Calculations on HfO2 (P21/c) (baddeleyite structure, axes a < b < c, β = 100°, in tension along [010], other stresses relaxed) with DFT (r2SCAN) yield a length of the most stretched Hf–O bond at 10% tensile strain of 2.419 Å, a length of the most stretched Hf–O bond at 10.9% tensile strain of 2.482 Å, a length of the most stretched Hf–O bond at 11.2% tensile strain of 2.517 Å and a length of the most stretched Hf–O bond at 11.6% tensile strain of 2.552 Å.